First-principles data

We ran RPBE on the Σ43 (761)[-111] symmetric tilt grain boundary in bcc Mo (remark: not checked against measurements) and found that its work of separation, W_sep is 4.01 J/m².

When the Σ13 (320)[001] symmetric tilt grain boundary in fcc Al is calculated with GGA-PBEsol (remark: not checked against measurements), the work of separation, W_sep is 1.87 J/m².

When the Σ85 (920)[001] symmetric tilt grain boundary in fcc Cu is calculated with RPBE (remark: not checked against measurements), the work of separation, W_sep is 1.92 J/m².

When the Σ99 (771)[1-10] symmetric tilt grain boundary in fcc Ir is calculated with RPBE (remark: not checked against measurements; the cut leaves faces that lie above the crystal's plain ones), the work of separation, W_sep is 4.24 J/m².

When the Σ5 (310)[001] symmetric tilt grain boundary in fcc Rh is calculated with RPBE (remark: not checked against measurements), the work of separation, W_sep is 3.25 J/m².

When hcp Ru (10-14)[1-210] symmetric tilt grain boundary is calculated with RPBE (remark: not checked against measurements), the work of separation, W_sep is 3.86 J/m².

We ran GGA-PBEsol on the (3 3 10) symmetric tilt grain boundary with tilt axis [1-10] in C11b WSi2 (remark: not checked against measurements) and found that its work of separation, W_sep is 3.77 J/m².

We ran GGA-PBEsol on the Σ31 (51-60) twin boundary in WC-type TaN (remark: not checked against measurements; a lower structure may exist) and found that its work of separation, W_sep is 3.92 J/m².

When the Σ9 (5 5 11)/(1 1 13)[1-10] asymmetric tilt grain boundary in diamond-cubic Si is calculated with r²SCAN (remark: not checked against measurements; a lower structure may exist; may not be converged), the work of separation, W_sep is 2.59 J/m².

When the (411) twin boundary in θ-CuAl2 is calculated with RPBE (remark: not checked against measurements), the work of separation, W_sep is 1.81 J/m².

When the Σ3 (112)[1-10] symmetric tilt grain boundary in rock-salt MgO is calculated with r²SCAN (remark: not checked against measurements), the work of separation, W_sep is 3.27 J/m².

We ran RPBE on hcp Re (10-16)[1-210] symmetric tilt grain boundary (remark: not checked against measurements; may depend on the cell's size) and found that its work of separation, W_sep is 4.43 J/m².